With r²SCAN, we obtain for TiRu3Al2 (P4/mmm) a nearest neighbours (Ru–Al) of 2.59 Å and a nearest neighbours (Ti–Ru) of 2.62 Å.